Task: estimate the r2SCAN meta-GGA result for Pd₄NiFe (Cmmm).
Answer: imaginary part of the dielectric constant due to interband transitions at 0.5 eV 68, imaginary part of the dielectric constant due to interband transitions at 0.75 eV 46, imaginary part of the dielectric constant due to interband transitions at 1 eV 42, imaginary part of the dielectric constant due to interband transitions at 1.25 eV 41, imaginary part of the dielectric constant due to interband transitions at 1.5 eV 34 and imaginary part of the dielectric constant due to interband transitions at 2 eV 25

Q: What does r2SCAN meta-GGA give for CrCaO₄ (Cmcm)?
A: The convex hull distance ΔE_hull is 22 meV per atom, the cohesion energy is 5.33 eV atom⁻¹ and the ρ is 3.17 g cm⁻³.
Experimentally, CrCaO4 (I41/amd) has a density of 3.12 g/cm³.

Q: What does r2SCAN meta-GGA give for Sn₂Rh₃ (P-3m1)?
A: The CIE L* is 77, the a* coordinate in CIELAB color space is -1, the color parameter b* is 4 and the colour coordinate C* (CIELAB) is 4.

Task: estimate the r2SCAN meta-GGA result for ZrPSe (Immm).
Answer: shortest P–P bond length 2.30 angstrom and nearest-neighbour Zr–Se distance 2.75 angstrom

Q: What does r2SCAN+rVV10 give for Tl2CdSiTe4 (I-42m)?
A: The DOS effective mass md* of the conduction band is 0.76 m₀, the effective conduction band density of states (300 K) is 1.7e+19 cm⁻³, the energy separation between the two lowest conduction bands is 0.50 eV, the hole mass is 0.53 m₀, the mh* (DOS) is 0.80 m₀ and the effective valence band density of states (300 K) is 1.8e+19 cm⁻³.

Task: estimate the r2SCAN meta-GGA result for Pt₆Pd₂Rh (C2/m).
Answer: imaginary part of the dielectric constant due to interband transitions at 3 eV 9.3 and imaginary part of the dielectric constant due to interband transitions at 5 eV 4.7

Q: What does r2SCAN meta-GGA give for ordered ZrGe₀.₇₅Si₀.₂₅ (Pm)?
A: The C44 is 132 GPa, the C55 is 82.8 GPa, the C66 is 57.5 GPa, the C15 is 0.8 GPa, the C25 is 1.6 GPa and the C35 is 2.9 GPa.

Task: estimate the r2SCAN meta-GGA result for GaZn₂La₆ (Fmmm).
Answer: C11 70.4 GPa, C12 26.3 GPa, C13 23.3 GPa, C22 47.0 GPa, C23 26.2 GPa and C33 69.4 GPa

Task: estimate the r2SCAN meta-GGA result for SrGaF6 (R-3m).
Answer: Fermi-level DOS projected onto Sr 4d orbitals (per eV per Sr atom) 0.008, Fermi-level DOS projected onto Ga 4s orbitals (per eV per Ga atom) 0.00, Fermi-level DOS projected onto Ga 4p orbitals (per eV per Ga atom) 0.006 and Fermi-level DOS projected onto F 2p orbitals (per eV per F atom) 0.74

Q: What does r2SCAN meta-GGA give for Cu₄CaSb₂ (R-3m)?
A: The formation energy from the elements is -0.28 eV atom⁻¹.

Q: What does r2SCAN+rVV10 give for In₂Ba₂As₂P (C2/m)?
A: The nearest-neighbour In–P distance is 2.58 angstrom, the nearest-neighbour In–As distance is 2.66 angstrom and the nearest-neighbour Ba–P distance is 3.20 angstrom.

Task: estimate the r2SCAN+rVV10 shifted to the HSE06 gap result for Ca2AgSbSe4 (P2/m).
Answer: calculated energy difference ΔE (absorption onset minus band gap) 0.20 eV, optical absorption edge at 10 μm⁻¹ (direct transitions only) 2.33 eV, direct-transition absorption coefficient α(589 nm) 3.6 per μm and photovoltaic efficiency limit of a 0.5 μm film from direct optical transitions 24.8 %

Task: estimate the r2SCAN meta-GGA result for Pd₉Ba₃SbP₂ (P-3m1).
Answer: R(450 nm) 37 %, R(550 nm) 39 %, R(633 nm) 34 % and R(650 nm) 35 %

Task: estimate the r2SCAN meta-GGA result for MoPa₂CaO₈ (Cmmm).
Answer: 2p orbital population per O atom (occupied states) 4.7 and centre of gravity of the occupied O 2p states with respect to the top of the valence band -4.36 eV

Task: estimate the r2SCAN meta-GGA result for AlSr₄Si₃ (Pmm2).
Answer: imaginary part of the dielectric constant due to interband transitions at 0.5 eV 4.8, imaginary part of the dielectric constant due to interband transitions at 0.75 eV 7.3, imaginary part of the dielectric constant due to interband transitions at 1 eV 11, imaginary part of the dielectric constant due to interband transitions at 1.25 eV 9.6, imaginary part of the dielectric constant due to interband transitions at 1.5 eV 10 and imaginary part of the dielectric constant due to interband transitions at 2 eV 10

Q: What does r2SCAN meta-GGA give for Ti4GeSb2 (I4/mcm)?
A: The bulk modulus K is 90 GPa.